| compound | case | functional | remark | work of cleaving inside the CoSi, leaving its interfacial layer attached [J/m²] |
|---|---|---|---|---|
| the coincidence interface of B20 CoSi(001) with Ti(0001) | matched at 6:15 surface cells, rotated by 0°, Ti strained by 3.4% and -0.5% | r2SCAN+rVV10 | not checked against measurements; an idealized interface; the partner is strained, as a thick film wouldn't be; the partner has distorted; the interface was relaxed in a higher electronic state; its electronic or magnetic state is unsure | 4.03 |
| the coincidence interface of B20 CoSi(001) with Ta-terminated WC-type TaN(0001) | matched at 8:21 surface cells, rotated by 0°, TaN strained by -0.5% and -1.5% | RPBE | not checked against measurements; an idealized interface; the interface was relaxed in a higher electronic state; its electronic or magnetic state is unsure | 2.58 |